Cu₂SiSe₂S in Cmc2₁, #36 was studied in DFT-r2SCAN, where its Bader volume averaged over Cu sites equals 14.4 Å^3, its Bader volume averaged over Si sites equals 8.2 Å^3, its Bader volume averaged over Se sites equals 27.7 Å^3 and its Bader volume averaged over S sites equals 24.4 Å^3.